Calculated properties

Task: estimate the PBEsol result for a neutral Ta-on-Ru antisite defect (TaRu) (next to 4 Nb, 5 Ru and 4 Ta) in Ru3NbTaTi (P4mm, tetragonal) (24-atom cell, from the pure elements).
Answer: energy of formation 0.4 eV